Simulation summary

## fragmentation of surface-bound Al(CH3CH(CH2)CH3)3I into Al(CH3CH(CH2)CH3)2I and CH3CH(CH2)CH3 adsorbates on the aluminum-terminated (110) face of Al3Ti
optB88-vdW//rev-vdW-DF2 results
remark: this method puts whole depositions too far uphill
ΔEr (each adsorbed species calculated separately): -0.17 eV

## clean amorphous InGaZnO4 surface, surface O atom (bonded to Ga and In, and to Al of the adsorbate; 0.3 Å below the adsorbate-free surface's top heavy atom) beside intact adsorbed AlCl3, 0.86 nm⁻² coverage
r2SCAN+rVV10 results
remark: one small patch, and a learned potential made the glass
internuclear distance of the oxygen-gallium bond: 1.82 Å
internuclear distance of the oxygen-indium bond: 2.09 Å
d(O–Al_ads): 1.82 Å

## one Ta adatom on free-standing monolayer 1H-MoS2 with a 21.8° pentagon-heptagon tilt boundary containing S-S bonds, at the site with the largest binding energy
r2SCAN+rVV10 results
vertical distance from the sheet midplane: 0.00 Å
q_Bader(Ta): 1.66 e
Ta magnetic moment (Hirshfeld): 0.00 μ_B
total magnetisation: 1 μ_B
closest Ta–S distance: 2.37 Å
closest Ta–Mo distance: 2.58 Å

## methylated amorphous SiO2 with 2.8 Si-CH3/nm² and 1.4 OH/nm² (model of SiOCH), reaction O-H* + PCl3 → O-PCl2* + HCl, in-plane cell area 1.45 nm², pressure of the gas 10 Pa
transition-state theory on optB88-vdW//r2SCAN+rVV10 results
remark: r2SCAN+rVV10 missed its lab check on sticking probabilities; one patch of a glass that a learned potential made; the slab may have a lower form
log10 of the net rate per site in s⁻¹ at 150 °C, ignoring competing reactions: -9.3
log10 of the net rate per site in s⁻¹ at 250 °C, ignoring competing reactions: -7.7
log10 of the net rate per site in s⁻¹ at 350 °C, ignoring competing reactions: -6.5
log10 of the net rate per site in s⁻¹ at 450 °C, ignoring competing reactions: -5.6